Computed values

compound & system & functional & remark & result \\
\hline
single Ni adatom on free-standing pristine monolayer h-BN under 4% biaxial tensile strain & activated state for permeation through the membrane & r²SCAN+rVV10 & - & distortion energy of the sheet 6.60 eV \\
corundum-type Ga2O3 & Ge dopant on a Ga site (Ge_Ga), [defect] = 1×10²⁰ cm⁻³, q = +1, ignoring scattering from mobile carriers & PBEsol (partly with r²SCAN force constants) + T-matrix and Boltzmann transport & the same calculation in r2SCAN missed its lab check on dopants that give free carriers; the defect's scattering is probably a little low & mean phonon relaxation rate due to defect scattering at 1.5 THz 0.064 ns⁻¹; mean phonon relaxation rate due to defect scattering at 2 THz 0.31 ns⁻¹; mean phonon relaxation rate due to defect scattering at 3 THz 3.9 ns⁻¹; mean phonon relaxation rate due to defect scattering at 4 THz 18 ns⁻¹; mean phonon relaxation rate due to defect scattering at 6 THz 14 ns⁻¹; mean phonon relaxation rate due to defect scattering at 8 THz 41 ns⁻¹ \\